DFT results

HSE06-D3(BJ)//r²SCAN+rVV10 gives the reaction SiH3(nBu) → SiH2(nBu)* + H* (with one of the surface's OH pulled off it and onto the Si in the product's settled form, so that the unit has no bond to the surface; SiH3(nBu) = butylsilane) on a-HfO₂ (6.7 OH/nm²) (surface cell area 1.19 nm²) (remark: r2SCAN+rVV10 missed its lab check on barriers; one patch of a glass that a learned potential made) an activation barrier (from the adsorbed state) of 1.02 eV and a transition-state energy (relative to the separated reactants) of -0.04 eV.

r²SCAN+rVV10 predicts that the reaction Ru(acac)3 → C15H20O6Ru* + H* (by C-H scission; Ru(acac)3 = tris(acetylacetonato)ruthenium) at a full inhibitor layer of butanethiol (bound by BuSH → C4H9S* + ½ H2; 5.7 per nm²), less one molecule per cell, on bare Ru(0001) (1.57 nm² cell) (remark: not checked against measurements) has a transition-state energy (relative to the separated reactants) of 0.86 eV, an activation barrier (from the adsorbed state) of 1.77 eV and a shift of the transition-state energy by the inhibitor (inhibited less uninhibited surface, each at its best site) of 4.49 eV.

r²SCAN+rVV10 predicts that MoCl5 adsorbed on a full inhibitor layer of diethyl sulfide (bound by Et2S → C2H5S* + C2H5*; 2.2 per nm²), less one molecule per cell, on clean (100) surface of TiN (surface cell area 1.78 nm²) (remark: its electronic state is in doubt) has a shortest distance from the molecule's Cl to the surface's Ti of 2.40 Å, a height of the precursor's Mo above the undisturbed layer's top heavy atom of -1.1 Å and a net Bader charge of the adsorbed molecule of -1.38 e.

r²SCAN+rVV10 predicts that the reaction O-H* + CoCp(CO)2 → O-Co(CO)2* + CpH (CoCp(CO)2 = dicarbonyl(cyclopentadienyl)cobalt) at a full inhibitor layer of (dimethylamino)trimethylsilane (bound by SiMe3(NMe2) + H* → SiC3H9* + C2H7N; 2.8 per nm²), less one molecule per cell, on a-SiO₂ (4.1 OH/nm²) (surface cell area 1.45 nm²) (remark: one patch of a glass that a learned potential made; the slab has a lower form) has a Bader charge of the reacting O atom at the transition state of -1.45 e, a Bader charge of the reacting H atom at the transition state of 0.42 e, a Bader charge of the reacting Co atom at the transition state of 0.82 e and a Bader charge of the reacting C atom at the transition state of -0.15 e.

r²SCAN+rVV10 predicts that the reaction HfCl4 → HfCl3* + Cl* at a full inhibitor layer of pinacolborane (bound by HBpin → BC6H12O2* + ½ H2; 2.7 per nm²), less one molecule per cell, on bare W(110) surface (surface cell area 1.48 nm²) (remark: not checked against measurements; the inhibitors move aside, over an unknown barrier) has a transition-state energy (relative to the separated reactants) of -2.86 eV, an activation barrier (from the adsorbed state) of 0.20 eV, a shift of the transition-state energy by the inhibitor (inhibited less uninhibited surface, each at its best site) of 0.16 eV and a reaction energy (from the separated reactants to the adsorbed products) of -2.87 eV.

transition-state theory on rev-vdW-DF2//r²SCAN+rVV10 gives tetrakis(dimethylamido)hafnium adsorbed on a full inhibitor layer of octylphosphonic acid (bound by OctPO3H2 → PC8H18O3* + ½ H2; 5.4 per nm²) on bare Cu(111) surface (A = 1.48 nm², P = 10 Pa) (remark: not checked against measurements; with estimated vibrations) a log10 of the equilibrium fractional coverage by the intact molecule, ignoring reactions (250 °C) of -11.6.